r2SCAN gives ordered Zr₀.₂Ti₀.₈C (space group R3̄m) a r2SCAN resistivity of a square wire of width 8 nm at room temperature, including any spin-orbit correction of 47.5 uOhm cm, a Drude momentum relaxation time of electrons at room temperature in r2SCAN, with any spin-orbit coupling correction included of 26.2 fs, a phonon contribution to the resistivity at 77 K from Ziman's formula with the r2SCAN functional and any spin-orbit coupling (SOC) correction of 0.67 uOhm cm, a ħω_p (r2SCAN, incl. any SOC correction) of 3.27 eV, a temperature coefficient of the phonon-limited resistivity at room temperature of 0.538 % per K and a resistivity along the most resistive direction divided by that along the least resistive (r²SCAN, any spin-orbit correction included) of 1.33.

r²SCAN+rVV10 gives a (101̄0) slab of GaSi₃Se (space group P3̄m1) an E_surf of 1.3 J/m².

r2SCAN gives the zirconium titanium oxide Zr₂TiO₆ (space group P2₁/c) a theoretical minimum direct band gap of 3.17 eV.

r2SCAN predicts that the (116) surface of B2AsP (space group I-42d) (remark: may be polar) has an E_surf of 1.8 J/m².